Calculated properties

SevenNet-l3i5 (machine-learned potential) predicts that Mn2FeInN (P4/mmm, No. 123) has a formation enthalpy of -0.18 eV per atom.
HSE06 hybrid DFT gives Na2LaBiSe4 (P2/m, No. 10) a formation enthalpy of -1.38 eV per atom.
HSE06 hybrid DFT gives Li2TlAsI6 (R-3) a formation enthalpy of -0.82 eV per atom.
DFT (PBEsol) gives Ca2Rh3Zn (R-3m) a formation enthalpy of -0.43 eV per atom.
r2SCAN meta-GGA gives magnesium nitride chloride (Mg2NCl) (P-6m2, No. 187) (remark: doubtful: it includes the strain energy of another functional's geometry) a formation enthalpy of -0.57 eV per atom.
r2SCAN meta-GGA predicts that In5GaNAs5 (Cm, No. 8) has a formation enthalpy of -0.26 eV per atom.
AM05 predicts that Pb3SnZn2Te6 (P3m1, No. 156) has a formation enthalpy of -0.25 eV per atom.
MACE-MPA-0 (machine-learned potential) predicts that Au3Sb2 (Ibam, No. 72) has a formation enthalpy of -0.03 eV per atom.
DFT (PBEsol) gives KRbNaHoF6 (P42/mmc, No. 131) a formation enthalpy of -3.20 eV per atom.
PET-OMat-S (machine-learned potential) predicts that LaYRu2CSi2 (Cm, No. 8) has a formation enthalpy of -0.74 eV per atom.
RPA@r2SCAN predicts that WVSe4 (Cmm2, No. 35) has a formation enthalpy of -0.67 eV per atom.
r2SCAN meta-GGA predicts that ordered In0.875Al0.125Sb (Amm2, No. 38) has a formation enthalpy of -0.24 eV per atom.
OFR2 predicts that RuPdNi2B2 (Fmm2) (remark: doubtful: it includes the strain energy of another functional's geometry) has a formation enthalpy of -0.08 eV per atom.
SevenNet-l3i5 (machine-learned potential) predicts that Ag2TeBr6 (R-3, No. 148) (R-3 order with 33% unlike pairs) (remark: doubtful: it includes the strain energy of another functional's geometry) has a formation enthalpy of -0.29 eV per atom.
MACE-MPA-0 (machine-learned potential) predicts that BaSr2Ag3O6 (C2/m, No. 12) has a formation enthalpy of -1.57 eV per atom.
vdW-DF-cx predicts that NaSbV4O12 (P-1) (remark: doubtful: it includes the strain energy of another functional's geometry) has a formation enthalpy of -2.33 eV per atom.
DFT (PBEsol) gives LiAgInTaTe4 (P222) a formation enthalpy of -0.14 eV per atom.
DFT (PBEsol) predicts that MnFePtNi (Pmmm, No. 47) has a formation enthalpy of -0.10 eV per atom.
PET-OMat-S (machine-learned potential) predicts that MgHg2ZnS4 (R3m, No. 160) has a formation enthalpy of -0.60 eV per atom.
DFT (PBEsol) gives PbMg2Se3 (P21/m, No. 11) a formation enthalpy of -0.98 eV per atom.
DFT (PBEsol) gives BeAu2SiTe4 (I-42m, No. 121) a formation enthalpy of -0.03 eV per atom.
optPBE-vdW gives Nb2Pt (P4/nmm, No. 129) a formation enthalpy of -0.40 eV per atom.
DFT-LDA gives ZrVI6 (P-31m) (remark: doubtful: it includes the strain energy of another functional's geometry) a formation enthalpy of -1.10 eV per atom.
BEEF-vdW gives ordered InP0.375Sb0.625 (P3m1, No. 156) a formation enthalpy of -0.09 eV per atom.
r2SCAN meta-GGA gives PtReS4 (C2/m, No. 12) (remark: doubtful: it includes the strain energy of another functional's geometry) a formation enthalpy of -0.30 eV per atom.
HSE06 hybrid DFT gives Y4InGaN2 (P-6m2, No. 187) a formation enthalpy of -1.14 eV per atom.
PET-OMat-S (machine-learned potential) gives VCrIr10 (Imm2, No. 44) a formation enthalpy of -0.20 eV per atom.
r2SCAN meta-GGA gives PbBi2ZrO6 (R3, No. 146) a formation enthalpy of -1.95 eV per atom.
r2SCAN meta-GGA gives Sr2SiS4 (Ama2, No. 40) a formation enthalpy of -1.81 eV per atom.
r2SCAN+D3(BJ) gives TaW2S4Se2 (Cm, No. 8) (remark: doubtful: it includes the strain energy of another functional's geometry) a formation enthalpy of -0.94 eV per atom.
DFT (PBEsol) gives MnFe4PdCo2 (Pmmm, No. 47) a formation enthalpy of 0.09 eV per atom.
AM05 predicts that Mn6Ge2P (P-62m) (spins ferromagnetic) (remark: doubtful: it includes the strain energy of another functional's geometry) has a formation enthalpy of -0.30 eV per atom.